Task: estimate the HSE06 on r²SCAN+rVV10 geometries result for Pca2₁ HfO2 with 6.25% La on cation sites, compensated by vacancies on 1.56% of O sites ((001) thin film, in-plane biaxial strain -2%, one Hf30La2O63 quasirandom supercell, homogeneous ferroelectric switching along the Pbcm path in which O²⁻ penetrates the cation planes) (remark: not checked against measurements).
Answer: switching barrier Eb 163.8 meV per formula unit

Task: estimate the LDA on r²SCAN+rVV10 geometries result for a shorted metal-ferroelectric-metal structure of Pca2_1 Hf0.5Zr0.5O2(001) with Ta-terminated TaN(111) as top and bottom electrodes (cation-ordered alloy, 8 cation planes thick, rocksalt TaN coherently strained to the film, sharp interfaces, no domain walls, P with respect to cubic fluorite, fluorine excess of 1/2 per outermost cation at the upper interface, P away from that interface) (remark: the same calculation in HSE06 missed its lab check; an electrode reconstructed).
Answer: EC − EF at the interface that the polarisation points away from 1.09 eV, electron injection barrier at the electrode to which the polarization points 1.50 eV, hole barrier height for polarization directed away from the interface 2.91 eV and hole Schottky barrier height with polarization pointing toward the interface 2.50 eV

Q: What does rev-vdW-DF2//r²SCAN+rVV10 give for the ligand transfer F* + Al(C2H5)3 → C2H5* + AlF(C2H5)2, which hands C2H5 to a top Zr atom (originally bonded to 6 F) on (100)-oriented β-ZrF4 surface (1.54 nm^2 surface supercell) (remark: r2SCAN+rVV10 missed its lab check on barriers; a higher saddle may lie on the way; a lower path may exist)?
A: The activation barrier relative to the adsorbed state is 0.09 eV, the saddle-point energy relative to the separated reactants is -0.53 eV and the backward barrier from the adsorbed product state is 0.85 eV.

Q: What does r2SCAN give for an In atom (neighbours O at 2.09, 2.11, 2.15, 2.16, 2.24 and 2.34 Å; nearest metal Ga at 3.10 Å) in a-InGaO (In:Ga = 2:1) (defect-free, melt-quenched sample 5) (remark: not checked against measurements; a learned potential made the glass)?
A: The initial-state chemical shift of the In 1s binding energy from its mean in the defect-free film is -0.32 eV.

Q: What does r²SCAN+rVV10 on rev-vdW-DF2 geometries give for an ordered monolayer of the alkene C13H24 (Si-H* + R-CH=CH2 → Si-CH2CH2R*, R = undec-10-enyl) on hydrogen-terminated silicon (111) surface with a single hydrogen atom on every outermost silicon atom (3.13 molecules per square nanometre, with 2 in the computational cell) (remark: not checked against measurements)?
A: The per-molecule reaction energy ΔEr (from the uncoated surface and gaseous reactant, ΔEr < 0 favorable) is -2.21 eV.

Task: estimate the HSE06 result for B on Si's site next to C on N's site in Si2N2O (space group Cmc21) (charge -1, spin 1/2, about C1 symmetry, nucleus: Si with 1 O at 1.63 Å, 2 N at 1.72 to 1.75 Å and 1 C at 1.81 Å, 1.81 Å from the atom with the most spin) (remark: the isotropic part lacks core polarization).
Answer: ²⁹Si HFC Axx (principal value of smallest magnitude) 38.8 MHz, median-magnitude eigenvalue of A(²⁹Si) 43.1 MHz and ²⁹Si HF tensor principal value Aii (largest in magnitude) 45.4 MHz

Task: estimate the ωB97M-V//r²SCAN+rVV10 result for the reaction Hf* + CO(g) → Hf(CO)* at the added Hf atom (originally bonded to 6 F) on HfF4(100) with one added HfF4 unit (1.52 nm² cell) (remark: not checked against measurements).
Answer: energy of reaction for ligand uptake -0.46 eV

Task: estimate the HSE06 result for H_i in h-BN (space group P6_3/mmc, hexagonal) (N↑ − N↓ equivalent to 0 μB at q = +1 and 1 μB at q = 0) (remark: one charge is never the lowest (negative U); such values missed their lab check).
Answer: Franck–Condon relaxation energy in charge state +1 after a vertical transition from charge state 0 3.15 eV, electron–phonon coupling strength (Huang–Rhys factor) in charge state +1, from the geometry of charge state 0 16, effective phonon energy at charge +1, +1/0 configuration coordinate 200 meV, Franck–Condon relaxation energy in charge state 0 after a vertical transition from charge state +1 1.29 eV, electron–phonon coupling strength (Huang–Rhys factor) in charge state 0, from the geometry of charge state +1 17 and effective phonon energy at charge 0, +1/0 configuration coordinate 74 meV

Q: What does r²SCAN-D4//rev-vdW-DF2 give for solid Sc(C9H15O2)3 (C9H15O2 has SMILES CCCCC(C(C)=O)=C(C)[O-]) (molecular crystal, P-1 symmetry, primitive-cell Z = 2, hypothetical structure with the Co analogue as template) (remark: the same calculation in rev-vdW-DF2 missed its lab check on differences between like compounds)?
A: The static-lattice sublimation energy is 175.3 kJ mol⁻¹, the enthalpy of sublimation at 298 K, estimated as the static sublimation energy minus 2RT is 170.4 kJ mol⁻¹ and the D4 vdW part of the vibrationless sublimation energy is 113.2 kJ mol⁻¹.

Q: What does PBEsol ΔSCF on r²SCAN+rVV10 geometries give for a surface F atom (bonded to Hf; 1.8 Å below the adsorbate-free surface's top heavy atom) beside intact adsorbed EtSH on amorphous HfO2 with a surface fluorine density of 6.7 nm⁻² (surface coverage 0.84 nm⁻²) (remark: its lab check passed, but had no case like this; one small patch, and a learned potential made the glass; the surface is metastable, as it has a lower form)?
A: The BE(F 1s) relative to E_vac of the surface prior to adsorption (single-line experimental calibration) is 690.26 eV.

Task: estimate the r²SCAN+rVV10//rev-vdW-DF2 result for HCHO(ads) → HCO(ads) + H(ads) on Mo(110) at a Cl precoverage of 8.9 nm⁻² (cell cross-section 1.12 nm^2) (remark: not checked against measurements; the layer rearranges into a higher form than its reference, and a lower one may exist).
Answer: energy change of the surface reaction, each species adsorbed on its own -0.22 eV

Q: What does optB88-vdW//rev-vdW-DF2 give for CH3CHI adsorbed on Ru(0001) precovered with 1.9 chd per nm² (1.59 nm² cell, chd: 1,3-cyclohexadiene) (remark: the same calculation in rev-vdW-DF2 missed its lab check on clean surfaces; an adsorbed state may be short-lived; the clean surface's cell may differ in width)?
A: The change in adsorbate binding energy from the clean surface (positive = weakened, negative = strengthened) is -0.05 eV.

Task: estimate the G0W0@ωB97X-D3(BJ)//ωB97X-D3(BJ) result for gaseous RuCpEt(CO)2 (name: dicarbonyl(cyclopentadienyl)(ethyl)ruthenium) (remark: not checked against measurements).
Answer: ionisation energy of occupied level 13, counted from the highest, degenerate levels grouped 15.4 eV, ionisation energy of occupied level 14, counted from the highest, degenerate levels grouped 18.1 eV, ionisation energy of occupied level 15, counted from the highest, degenerate levels grouped 18.3 eV, ionisation energy of occupied level 16, counted from the highest, degenerate levels grouped 18.4 eV, ionisation energy of occupied level 17, counted from the highest, degenerate levels grouped 18.6 eV and ionisation energy of occupied level 18, counted from the highest, degenerate levels grouped 18.6 eV

Q: What does DD-PBE0 give for F_O in amorphous In-Ga-Zn-O (In:Ga:Zn = 10:1:1) (remark: a learned potential made the glass; not checked against measurements; a lower hop is often missed; one hop doesn't show how mobile it is; the sites that gave a value needn't be typical)?
A: The standard deviation over sites of the lowest single-hop barrier for F migration, charge +1 is 0.48 eV.

Task: estimate the r2SCAN result for I trapped at a vacancy of Ru in RuAl (space group Pm-3m) (I next to 7 Ru and 7 Al, one Al atom moved from its own site to a site of Ru).
Answer: minimum I-Ru distance 2.50 Å, minimum I-Al distance 2.86 Å and I offset from the closest perfect-lattice Al position (a vacancy) 0.10 Å

Task: estimate the r2SCAN result for a Ga atom (bonded to 4 O; 3.43 Å from the defect) at an O vacancy with one H 2.2 Å away (charge -1; as H on metal; the missing O was bonded to 2 In and 1 Zn; the metals nearest to the vacant site are Zn at 1.7 Å, In at 2.0 Å, In at 2.4 Å, Zn at 2.9 Å and Ga at 3.5 Å) in amorphous 2:1:2 indium-gallium-zinc oxide (remark: not checked against measurements; a learned potential made the glass; metals trap two of the electrons, and in HSE06 such forms are almost never as stable as charge +1; without the cell's charged background, about 0.2 eV higher per unit of positive charge; with the core hole its sign may differ).
Answer: initial-state chemical shift of the Ga 1s binding energy from its mean in the defect-free film -0.27 eV and initial-state ΔBE(Ga 1s) vs. the same atom without the defect 0.27 eV

Task: estimate the transition-state theory with Eckart tunneling on ωB97M-V//ωB97X-D3(BJ) result for the gas-phase reaction Ni(acac)2 + SiH2I2 → Ni(acac)I + SiH2IOC(CH3)(CHC(CH3)(O)) (acac: acetylacetonate) (remark: not checked against measurements; a ground state's spin is unsure; overstated, as the saddle lies below the reactants).
Answer: log₁₀ reaction probability per collision (100 °C, high-pressure limit) -8.2, log₁₀ reaction probability per collision (200 °C, high-pressure limit) -8.1, log₁₀ reaction probability per collision (300 °C, high-pressure limit) -8.0 and log₁₀ reaction probability per collision (400 °C, high-pressure limit) -7.9

Task: estimate the HSE06 on r²SCAN geometries result for an In atom (bonded to 5 O; 3.84 Å from the defect) at an O vacancy holding one H (charge -1; as H on metal; the missing O was bonded to 2 In and 2 Zn; nearest metals Zn at 1.9 Å, In at 1.9 Å, Zn at 2.1 Å, In at 2.4 Å and Zn at 2.7 Å) in amorphous In-Zn oxide (In:Zn = 1:3) (remark: such values missed their lab check, which had only other elements; a learned potential made the glass; it may ionize in a larger cell; metals trap two of the electrons, and in HSE06 such forms are almost never as stable as charge +1).
Answer: quadrupole coupling constant C_Q of ¹¹⁵In 214 MHz

Q: What does r2SCAN give for an O atom (bonded to 3 Ga; 2.48 Å from the defect) at interstitial H (charge +1; as a hydroxyl; nearest metals Ga at 2.3 Å, Ga at 2.6 Å, Ga at 2.7 Å, Ga at 2.7 Å and Ga at 2.9 Å) in amorphous-phase Ga2O3 (remark: such values missed their lab check; a learned potential made the glass)?
A: The ¹⁷O QCC (C_Q) is 4.54 MHz and the EFG tensor asymmetry is 0.76.

Task: estimate the r²SCAN on HSE06 geometries result for a S_N-Ti_Al pair in AlN (charge +1, spin 1/2, about Cs symmetry, nucleus: Al with 4 N at 1.85 to 1.94 Å, 2.72 Å from the atom with the most spin) (remark: the isotropic part lacks core polarization).
Answer: ²⁷Al Fermi contact coupling A_iso -1.79 MHz and axial part b of the aluminum-27 hyperfine interaction (A∥ = A_iso + 2b) 0.77 MHz

Q: What does DD-RSH-CAM give for Nb_Al in Al7BN8 (space group Cm, monoclinic) (alloy with ordered site occupancy, 4b crystallographic site with 4 adjacent nitrogen atoms, 1.90 Å away on average)?
A: The emission FWHM at 300 K for hole capture in charge state +1 is 0.78 eV.

Task: estimate the PBEsol result for the band of the Si-O stretch of OH bonded to Si (mixed with the bend of OH bonded to Si; motion of the slab's own bonds; 5 modes per cell) at the reacting site before the step Zn-O-H* + HfCl4 → Zn-O-HfCl3* + HCl (earlier: ZnMe2 binds at O-H and loses Me as CH4, then H2O replaces the grafted group's Me with OH, releasing CH4) on α-cristobalite SiO2(101) with 4.9 single silanols per nm² (1.6 nm² cell).
Answer: average length of the bonds undergoing the stretching vibration 1.634 Å

Task: estimate the DD-PBE0 on HSE06 geometries result for a Ca_Ga-Mn_Ga pair in GaN (charge +1, spin 1, about Cs symmetry, nucleus: Ga with 4 N at 1.93 to 2.07 Å, 3.17 Å from the atom with the most spin).
Answer: ⁶⁹Ga quadrupole coupling constant 29.7 MHz and atomic spin population (Voronoi partitioning) 0.007 electrons

Task: estimate the HSE06 result for an Al_Y-Zr_Y pair in bixbyite Y2O3 (most stable configuration of each charge state) (remark: the supercell may bias an open shell's anisotropy; its two charges lie on unlike sites or axes; not checked against measurements).
Answer: Fermi level above EV at which the stable charge state changes between +2 and +1, for a hydrostatic volume change of -1.5% 0.719 eV, Fermi level above EV at which the stable charge state changes between +2 and +1, for a hydrostatic volume change of +1.5% 0.653 eV, Ev-referenced +2/+1 charge-state transition energy at -2% biaxial strain in the (001) plane, most favourable orientation 0.751 eV, Ev-referenced +2/+1 charge-state transition energy at +2% biaxial strain in the (001) plane, most favourable orientation 0.610 eV, thermodynamic transition level (+2/+1) relative to the valence band maximum, uniaxial stress along [110] giving -1% strain, energetically preferred orientation 0.652 eV and thermodynamic transition level (+2/+1) relative to the valence band maximum, uniaxial stress along [110] giving +1% strain, energetically preferred orientation 0.616 eV